[DFT (PBEsol)] Ag4Ru5 (#139): electronic density of states near the Fermi level (within about 0.2 eV) = 0.861 states/eV per atom
[SevenNet-l3i5 (machine-learned potential)] Mg4Au3Al (#166): cell volume per atom = 18.3 A^3/atom
[MACE-MPA-0 (machine-learned potential)] Ba2YBiO2Te3 (#8): lowest zone-center optical phonon frequency (negative if imaginary) = 50.26 cm-1
[r2SCAN meta-GGA] In2Al3NSb4 (R3m): cell volume per atom = 27.7 A^3/atom
[HSE06 hybrid DFT] Fr2AsOF5 (#107): cell volume per atom = 22.7 A^3/atom
[PET-OMat-S (machine-learned potential)] HfIr5Al4 (#123): cell volume per atom = 14.4 A^3/atom
[HSEsol] NiCuAl (#74): cell volume per atom = 12.1 A^3/atom
[DFT (PBEsol)] VMoB2 (#2): theoretical band gap = 0.00 eV
[SevenNet-0 (machine-learned potential)] La5As4Bi (I4/mmm), -3% uniaxial strain along [110], other dimensions held: strain-induced change in total energy = 11.96 meV atom⁻¹, σ (uniaxial, tension positive) = -4.351 GPa
[DFT (PBEsol)] YZnAsO (#129) (remark: doubtful): hole effective mass mh* harmonically averaged over directions = 0.309 m₀
[MACE-MPA-0 (machine-learned potential)] Zr2TiWSi4 (#6): bulk modulus K = 155 GPa
[DFT (PBEsol)] Np2Pt2Tl (#127) (remark: not the ground state): net spin moment = 1.49 μB per atom
[r2SCAN meta-GGA] MgZn4S3Se2 (#44): bulk modulus K = 69 GPa
[BEEF-vdW] LaMnSiN (#129), uniaxial strain ∥ [001]: -3.6%: cell volume per atom = 15.6 A^3/atom
[HSE06 hybrid DFT] CsTaAs2O8 (#12): formation enthalpy = -1.94 eV/atom
[SevenNet-l3i5 (machine-learned potential)] Fe6InSi (#166) (remark: without LO-TO splitting): maximum zone-center phonon frequency (no LO-TO splitting) = 384 cm-1